[r²SCAN] InGaZnO4 with an amorphous structure, O atom (bonded to 1 In, 1 Ga and 2 Zn; 3.99 Å from the defect) at interstitial H (charge -1; as a hydroxyl; nearest metals Ga at 2.5 Å, Ga at 2.5 Å, Ga at 2.8 Å, Ga at 2.9 Å and In at 3.0 Å) (remark: such values missed their lab check; a learned potential made the glass; metals trap two of the electrons, and in HSE06 such forms are almost never as stable as charge +1; includes a lasting rearrangement of the glass): quadrupole coupling C_Q of ¹⁷O = -2.23 MHz, field-gradient asymmetry η = 0.58